[DFT-r2SCAN] intermetallic DyZn₁₂ (I4/mmm): N(EF) = 0.18 per eV per atom
[DFT-r2SCAN] D022 Pd₃Nb: unscreened Drude plasma frequency ħω_p = 4.52 eV, unscreened plasma energy (minimum over polarisation directions) = 3.60 eV, energy of the lowest-lying plasmon = 9.07 eV, interband transition threshold = 0.30 eV, solar absorptance of an opaque sample = 43 %, luminous transmittance T_lum for a 10 nm thin film = 14 %
[DFT-r2SCAN] erbium nickel telluride Er₅Ni₂Te₂ (Cmcm): number of 5d electrons per erbium atom in filled states = 2.1, occupied Er 5d band centre relative to EF = -2.24 eV, number of 3d electrons per nickel atom in filled states = 8.8, occupied Ni 3d band centre relative to EF = -2.22 eV, number of 5s electrons per tellurium atom in filled states = 1.7, occupied Te 5s band centre relative to EF = -12.40 eV
[DFT-r2SCAN] YPd6Cu5 (Cmmm): optical dielectric constant (real part, 633 nm) = -0.35, imaginary dielectric function ε2(633 nm) = 20
[r2SCAN+rVV10] C13H14Cl2N2O2RuS (P-1): minimum Ru–Cl interatomic distance = 2.39 Å
[DFT-HSE06] cesium beryllium scandium telluride CsBeScTe₃ (Cmcm): computed smallest direct band-gap energy Eg,dir = 1.69 eV, computed E_gap with SO coupling = 1.41 eV, computed SOC-corrected minimum direct gap = 1.46 eV
[r2SCAN+rVV10] C16H4F10N4 (P-1): minimum C–H interatomic distance = 1.08 Å, minimum C–F interatomic distance = 1.33 Å, minimum C–N interatomic distance = 1.33 Å, nearest-neighbour C–C distance = 1.36 Å
[DFT-r2SCAN] intermetallic Ni₂Pt (C2/m): nearest-neighbour Ni–Ni distance = 2.51 Å, minimum Ni–Pt interatomic distance = 2.53 Å
[DFT-r2SCAN] manganese rhodium arsenide MnRhAs₂ (Pmn2₁): N(EF) = 0.38 per eV per atom
[DFT-r2SCAN] Au4InSn2Bi (I4/mmm): mean Au Bader volume = 25.9 Å^3, mean In Bader volume = 19.1 Å^3, mean Sn Bader volume = 21.2 Å^3, mean Bi Bader volume = 24.1 Å^3
[DFT-r2SCAN] strontium zinc oxide Sr₂ZnO₃ (C2/c): mean Bader effective charge QB of Sr = 1.56 e, mean Bader effective charge QB of Zn = 1.16 e, mean Bader effective charge QB of O = -1.43 e
[DFT-r2SCAN] Ba2MgIn2 (C2/m): volume-normalized absorption cross section of a small nanosphere in water (400–700 nm) = 20 μm²/μm³, volume-normalized absorption cross section of a small nanosphere in water (700–1350 nm) = 7.7 μm²/μm³
[DFT-r2SCAN] yttrium rhodium zinc germanide YRhZnGe₂ (I4̄m2): (ρλ)_max (worst transport axis) = 21.2 ×10⁻¹⁶ Ω m²
[DFT-r2SCAN] intermetallic CuAu₂Zn (P4/mmm): reflectance dip wavelength = 420 nm, reflectance at the dip = 48 %
[r2SCAN+rVV10] K2ZrI2Br4 (C2/m): energy separation between the two highest valence bands = 0.00 eV
[DFT-r2SCAN] hafnium nickel ruthenium antimonide Hf₂NiRuSb₂ (I4̄2d): stiffness matrix element C11 = 253 GPa, stiffness matrix element C12 = 95.7 GPa, stiffness matrix element C13 = 95.5 GPa, stiffness matrix element C33 = 251 GPa, stiffness matrix element C44 = 75.2 GPa, stiffness matrix element C66 = 74.8 GPa
[DFT-r2SCAN] cesium ruthenium oxide CsRu₂O₈ (R3̄m): N(EF) = 0.64 per eV per atom
[r2SCAN+U] V₃OF₇ (C222₁): me* along a = 4.2 m₀, c-axis electron effective mass = 5.2 m₀, me*[010] = 32 m₀
[DFT-r2SCAN] MgAu₂S₄O₁₆ (Fdd2): energy separation between the two highest valence bands = 0.00 eV
[r2SCAN+rVV10 shifted to the HSE06 gap] Cs2SrU3Se8 (R3m): refractive index n (λ → ∞) = 2.20, optical dielectric constant = 4.84, optical constant n at 589 nm = 2.51, birefringence in the long-wavelength limit = 0.400, Δn(589 nm) = 0.759, lowest photon energy with direct absorption coefficient α_dir ≥ 1 μm⁻¹ = 2.56 eV
[DFT-r2SCAN] barium palladium indium antimonide Ba₂Pd₄In₃Sb (P4̄m2): cell volume per atom = 24.7 A^3/atom
[DFT-r2SCAN] intermetallic SrPdCu₄ (F4̄3m): mean Bader effective charge QB of Sr = 1.28 e, mean Bader effective charge QB of Pd = -0.59 e, mean Bader effective charge QB of Cu = -0.17 e
[DFT-r2SCAN] intermetallic Hf₄Zn₃Al (Pmm2): R(450 nm) = 39 %, R(550 nm) = 43 %, R(633 nm) = 47 %, R(650 nm) = 48 %
[r2SCAN+U] lithium nickel rhodium oxide Li₂NiRhO₄ (P2/m): Ni atomic magnetic moment μ(Ni) = 1.55 Bohr magnetons, Rh atomic magnetic moment μ(Rh) = -0.39 Bohr magnetons
[DFT-r2SCAN] Rh₃LaBP (Cmcm): mean Bader effective charge QB of La = 1.60 e, mean Bader effective charge QB of Rh = -0.46 e, mean Bader effective charge QB of B = 0.09 e, mean Bader effective charge QB of P = -0.32 e
[r2SCAN+rVV10 shifted to the HSE06 gap] C₂₈H₂₂Cl₄N₂Pt (P1̄): refractive index n (λ → ∞) = 1.81, optical dielectric constant = 3.28, optical constant n at 589 nm = 1.87, birefringence in the long-wavelength limit = 0.136, Δn(589 nm) = 0.161, lowest photon energy with direct absorption coefficient α_dir ≥ 1 μm⁻¹ = 2.65 eV
[r2SCAN+rVV10] yttrium tin bismuth telluride Y₈SnBi₃Te₄ (R3̄m): formation energy per atom = -1.36 eV atom⁻¹
[r2SCAN+U] NaMnC₂O₆ (P1̄): cell volume per atom = 10.4 A^3/atom
[DFT-r2SCAN] lithium cadmium niobium oxide LiCdNbO₄ (Cmcm): formation energy relative to the convex hull = 59 meV/atom, cohesive energy of the solid = 5.22 eV atom⁻¹, volumetric mass density = 4.97 g/cm^3
[DFT-r2SCAN] intermetallic Co₃Ni₃Ir (P6₃/m): (ρλ)_max (worst transport axis) = 14.7 ×10⁻¹⁶ Ω m², charge-current spin polarization Pj = 58 %
[DFT-r2SCAN] Cu₂Ge₂AsP₃ (C2): interband contribution to ε2 at 3 eV = 8.4, interband contribution to ε2 at 5 eV = 12
[DFT-r2SCAN] Ti2CoGa3 (P63/mmc): unscreened Drude plasma frequency ħω_p = 2.51 eV, unscreened plasma energy (minimum over polarisation directions) = 2.46 eV, energy of the lowest-lying plasmon = 16.98 eV, solar absorptance of an opaque sample = 46 %, luminous transmittance T_lum for a 10 nm thin film = 20 %, width of the energy range where the principal components of Re ε differ in sign = 0.00 eV